Computed values

We ran r²SCAN on BaY₄In₅ (space group P4/mmm, No. 123) and found that its imaginary part of the interband dielectric function at 0.5 eV is 40, its imaginary part of the interband dielectric function at 0.75 eV is 27, its imaginary part of the interband dielectric function at 1 eV is 35, its imaginary part of the interband dielectric function at 1.25 eV is 33, its imaginary part of the interband dielectric function at 1.5 eV is 26 and its imaginary part of the interband dielectric function at 2 eV is 23.
We ran r²SCAN on Na₂BaCd₂Sn₂ (space group R3̄m, No. 166) and found that its imaginary part of the interband dielectric function at 3 eV is 16 and its imaginary part of the interband dielectric function at 5 eV is 4.6.
We ran r²SCAN on Pd2Au5Zn5 (space group C2/m) and found that its imaginary part of the interband dielectric function at 0.5 eV is 121, its imaginary part of the interband dielectric function at 0.75 eV is 61, its imaginary part of the interband dielectric function at 1 eV is 38, its imaginary part of the interband dielectric function at 1.25 eV is 19, its imaginary part of the interband dielectric function at 1.5 eV is 12 and its imaginary part of the interband dielectric function at 2 eV is 7.1.
When Ca₃Pt₄In₇ (space group C2/m, No. 12) is calculated with r²SCAN, the imaginary part of the interband dielectric function at 0.5 eV is 97, the imaginary part of the interband dielectric function at 0.75 eV is 71, the imaginary part of the interband dielectric function at 1 eV is 44, the imaginary part of the interband dielectric function at 1.25 eV is 35, the imaginary part of the interband dielectric function at 1.5 eV is 29 and the imaginary part of the interband dielectric function at 2 eV is 16.
We ran r²SCAN on CaPdAgSn (space group F4̄3m, No. 216) and found that its imaginary part of the interband dielectric function at 0.5 eV is 26, its imaginary part of the interband dielectric function at 0.75 eV is 10, its imaginary part of the interband dielectric function at 1 eV is 9.1, its imaginary part of the interband dielectric function at 1.25 eV is 9.7, its imaginary part of the interband dielectric function at 1.5 eV is 13 and its imaginary part of the interband dielectric function at 2 eV is 26.
When La2MgPt4Si3 (space group P-4m2) is calculated with r²SCAN, the imaginary part of the interband dielectric function at 3 eV is 8.7 and the imaginary part of the interband dielectric function at 5 eV is 7.9.
When AgAu₅Al (space group P4/mmm, No. 123) is calculated with r²SCAN, the imaginary part of the interband dielectric function at 3 eV is 5.8 and the imaginary part of the interband dielectric function at 5 eV is 4.2.
We ran r²SCAN on NbRuSi (space group Pnma, No. 62) and found that its imaginary part of the interband dielectric function at 3 eV is 20 and its imaginary part of the interband dielectric function at 5 eV is 9.9.
We ran r2SCAN+rVV10 on BiIn₄SnS₈ (space group R3m, No. 160) and found that its imaginary part of the interband dielectric function at 0.5 eV is 0.02, its imaginary part of the interband dielectric function at 0.75 eV is 1.1, its imaginary part of the interband dielectric function at 1 eV is 2.8, its imaginary part of the interband dielectric function at 1.25 eV is 0.47, its imaginary part of the interband dielectric function at 1.5 eV is 0.72 and its imaginary part of the interband dielectric function at 2 eV is 4.2.
We ran r²SCAN on Sr₂Au₃Zn₄Al (space group P4̄m2, No. 115) and found that its imaginary part of the interband dielectric function at 0.5 eV is 66, its imaginary part of the interband dielectric function at 0.75 eV is 45, its imaginary part of the interband dielectric function at 1 eV is 34, its imaginary part of the interband dielectric function at 1.25 eV is 28, its imaginary part of the interband dielectric function at 1.5 eV is 23 and its imaginary part of the interband dielectric function at 2 eV is 16.
When PrCr2Al20 (space group Fd-3m) is calculated with r²SCAN, the imaginary part of the interband dielectric function at 3 eV is 20 and the imaginary part of the interband dielectric function at 5 eV is 7.0.
We ran r²SCAN on Ni2Pd3Au (space group P4/mmm) and found that its imaginary part of the interband dielectric function at 0.5 eV is 85, its imaginary part of the interband dielectric function at 0.75 eV is 42, its imaginary part of the interband dielectric function at 1 eV is 35, its imaginary part of the interband dielectric function at 1.25 eV is 27, its imaginary part of the interband dielectric function at 1.5 eV is 25 and its imaginary part of the interband dielectric function at 2 eV is 18.
We ran r²SCAN on Pd2CuGe (space group Cmcm) and found that its imaginary part of the interband dielectric function at 3 eV is 11 and its imaginary part of the interband dielectric function at 5 eV is 6.7.
We ran r²SCAN on ScZnAlGe₂ (space group P3m1, No. 156) and found that its imaginary part of the interband dielectric function at 0.5 eV is 4.0, its imaginary part of the interband dielectric function at 0.75 eV is 8.3, its imaginary part of the interband dielectric function at 1 eV is 17, its imaginary part of the interband dielectric function at 1.25 eV is 23, its imaginary part of the interband dielectric function at 1.5 eV is 25 and its imaginary part of the interband dielectric function at 2 eV is 18.
When La₄Pd₂Au₅ (space group P2/m, No. 10) is calculated with r²SCAN, the imaginary part of the interband dielectric function at 0.5 eV is 68, the imaginary part of the interband dielectric function at 0.75 eV is 46, the imaginary part of the interband dielectric function at 1 eV is 30, the imaginary part of the interband dielectric function at 1.25 eV is 21, the imaginary part of the interband dielectric function at 1.5 eV is 16 and the imaginary part of the interband dielectric function at 2 eV is 11.
We ran r²SCAN on Ni₂CuZn₅ (space group I4/mmm, No. 139) and found that its imaginary part of the interband dielectric function at 0.5 eV is 45, its imaginary part of the interband dielectric function at 0.75 eV is 13, its imaginary part of the interband dielectric function at 1 eV is 7.0, its imaginary part of the interband dielectric function at 1.25 eV is 6.3, its imaginary part of the interband dielectric function at 1.5 eV is 6.2 and its imaginary part of the interband dielectric function at 2 eV is 8.1.